r2SCAN meta-GGA gives Zr10C9 (C2/c, no. 15) a mean Bader basin volume (Zr) of 12.8 Å³ and a mean Bader basin volume (C) of 14.9 Å³. r2SCAN meta-GGA gives AlAu4Sr (Cmcm, no. 63) an electrons per atom (filled shells, Au 5d) of 9.7, a band centre from the Fermi level (filled shells, Au 5d) of -4.60 eV, an electrons per atom (filled shells, Al 3p) of 2.5 and a band centre from the Fermi level (filled shells, Al 3p) of -3.78 eV. r2SCAN meta-GGA predicts that Zr6RuSn2 (P-62m) has a volume of 21.9 Å³ per atom. HSE06 hybrid DFT gives CdAgBaCl6 (C2, no. 5) a calculated band gap of 1.59 eV. r2SCAN meta-GGA predicts that Pt2IrMg4 (R-3m, no. 166) (remark: metallic, and in good metals electrons carry most of the heat) has a bulk over shear modulus of 2.49, a longitudinal sound speed of 4.18 km/s, a transverse sound speed of 2.14 km/s, a mean sound speed of 2.39 km/s, a Debye temperature of 276 K and a minimum lattice thermal conductivity of 0.71 W/(m K). r2SCAN meta-GGA predicts that Al3V4Ti2 (C2/m, no. 12) has an electrons per atom (filled shells, Ti 3d) of 3.0, a band centre from the Fermi level (filled shells, Ti 3d) of -1.60 eV, an electrons per atom (filled shells, V 3d) of 3.9, a band centre from the Fermi level (filled shells, V 3d) of -1.33 eV, an electrons per atom (filled shells, Al 3p) of 2.5 and a band centre from the Fermi level (filled shells, Al 3p) of -2.78 eV. r2SCAN+rVV10 gives SrGa2Sb2 (R-3m) a nearest neighbours (Ga–Ga) of 2.43 Å, a nearest neighbours (Ga–Sb) of 2.71 Å and a nearest neighbours (Sr–Sb) of 3.34 Å. r2SCAN meta-GGA gives Ba3Nb2O18P4 (P-1, no. 2) an elastic constant (C45) of 10.6 GPa, an elastic constant (C46) of 5.4 GPa and an elastic constant (C56) of -4.1 GPa.